Calculated properties

compound & space group & system & functional & remark & result \\
\hline
ordered Mg$_{0.625}$Cd$_{0.375}$S & P$\bar{4}$ & - & HSE06 & - & calculated largest E$_{g}$ near the Fermi energy 3.521 eV; calculated ε(lowest unoccupied) − ε(highest occupied) 3.521 eV \\
In$_{2}$Ca$_{5}$ & C2/c & point defect In$_{i}$[0], 28-atom simulation cell & HISS & - & N(E) within ~0.4 eV of E$_{F}$ 0.302 states/eV per atom \\
Ni6ZnAl8 & R-3 & neutral Ni-on-Al antisite (6-fold site), 60-atom cell, from the pure elements & GGA-PBEsol & - & formation enthalpy 1.7 eV \\
Ru$_{5}$CrV$_{6}$ & Immm & - & GGA-PBEsol & - & formation energy per atom -0.3 eV per atom \\
Zr$_{2}$HfCN$_{2}$ & I4/mmm & - & GGA-PBEsol & - & elastic modulus C$_{33}$ 553.5 GPa; elastic modulus C$_{44}$ 155.4 GPa; isotropic Poisson ratio (VRH) 0.220; polycrystalline longitudinal sound velocity 7.369 km/s; aggregate shear-wave velocity V$_{S}$ 4.413 km/s; Debye temperature Θ$_{D}$ from the average sound velocity 635.7 K \\
AuMoTi$_{2}$ (110) surface & P4/mmm & 4.5 Å thick film & mBEEF & - & N(E) within ~0.2 eV of E$_{F}$ 0.846 states/eV per atom \\
CrMn2Pt & P4/mmm & neutral Cr-on-Pt antisite, 32-atom cell & r²SCAN & doubtful & N(E) within ~0.4 eV of E$_{F}$ 1.021 states/eV per atom; near-E$_{F}$ spin polarization 16.63 %; maximum site-projected spin moment 3.947 Bohr magnetons \\
Rh$_{2}$Te & P31m & point defect v$_{Te}$[0] (site 2 of 2), 27-atom simulation cell & r²SCAN & - & mean outward relaxation of the nearest neighbours around the defect -0.224 Å; largest atomic shift in the host crystal 1.018 Å \\
Y2ZrZn3 & P-3m1 & (10-10) surface, 8.4 Å film & GGA-PBEsol & - & N(E) within ~0.2 eV of E$_{F}$ 1.071 states/eV per atom \\
24R-SiC & R3m & Be substituting for Si (site 4 of 8), 12.5% Be & TASK & doubtful & net μ$_{spin}$ per cell 0.494 Bohr magnetons; maximum site-projected spin moment 0.154 Bohr magnetons \\
TaBa$_{2}$S$_{2}$Se$_{2}$ (100) surface & I4/mmm & 4.8 Å thick film & GGA-PBEsol & - & calculated bandgap energy 0.0 eV \\
Al$_{3}$Cr & - & film, in (0001) orientation,, thickness of about 9 Å, with substitution of the outermost Al by Zn & GGA-PBEsol & - & mean nearest-neighbour (NN) spacing 2.630 Å; thickness between the outermost atoms 6.903 Å; distance from a substituted site to the nearest host atom in the film 2.701 Å \\
NiHf$_{4}$Si & I422 & - & HSE06 & - & N(E) within ~0.4 eV of E$_{F}$ 0.728 states/eV per atom \\
VCa$_{6}$O$_{8}$ & I4/mmm & point defect Ca$_{i}$[0], 30-atom simulation cell & r²SCAN & - & near-E$_{F}$ spin polarization 100 %; net μ$_{spin}$ per cell 4 Bohr magnetons; maximum site-projected spin moment 1.902 Bohr magnetons \\
SnZr$_{2}$ & I4/mcm & point defect B$_{i}$[0], supercell size: 24 atoms, chemical potential limit: Zr-rich & N12 & doubtful: it includes the strain energy of another functional's geometry & formation enthalpy 0.6 eV \\
IrNi2 & I4/mmm & (001) surface, 10.3 Å film & PET-OMAD-S (machine-learned potential) & - & surface energy per unit area 2.3 J m⁻² \\
Sc$_{5}$YS$_{6}$ (010) surface & C2/m & 16.5 Å thick film & PET-MAD-S 1.6 (machine-learned potential) & - & surface energy per unit area 1.2 J m⁻² \\
AlGa$_{2}$Ni$_{2}$ (11$\bar{2}$0) surface & P$\bar{3}$m1 & 4.0 Å thick film & HISS+SOC & - & N(E) within ~0.2 eV of E$_{F}$ 0.446 states/eV per atom \\
Zr3GeN & Cmcm & O substituting for N, 1 in 6 & HSE06 & - & substitution energy E$_{sub}$ -1.5 eV \\
ordered Hf$_{0.5}$Ti$_{4.5}$Ge$_{3}$ & P312 & point defect Al$_{Ge}$, 1 out of 12 & r²SCAN & - & substitution energy E$_{sub}$ 1.1 eV \\
In$_{2}$ScN$_{3}$ & P$\bar{3}$m1 & - & r2SCAN+D3(BJ)-ATM & - & calculated E$_{g}$^dir 1.688 eV \\
ordered NiSe$_{1.5}$S$_{0.5}$ & - & point defect Ni$_{Se}$[0] (site 3 of 3) in a sheet, 36-atom simulation cell & r²SCAN & - & thickness between the outermost atoms 2.990 Å; mean outward relaxation of the nearest neighbours around the defect 0.351 Å; largest atomic shift in the host crystal 0.353 Å \\
Pd$_{4}$MgSr$_{2}$Sb$_{3}$ & P$\bar{4}$m2 & point defect Bi$_{Sb}$ (5-fold site), dopant: Bi, 6.67% & optB88-vdW & - & N(E) within ~0.4 eV of E$_{F}$ 0.446 states/eV per atom \\
Si$_{15}$Cl & Cm & middle impurity pair & GGA-PBEsol & - & shortest Cl–Cl distance 3.153 Å \\